Computed values

crystal & symmetry & method & cell volume per atom [Å³ per atom] \\
\hline
hexagonal Ta2MoN3 & P-6m2, No. 187 & DFT (r2SCAN) & 10.6 \\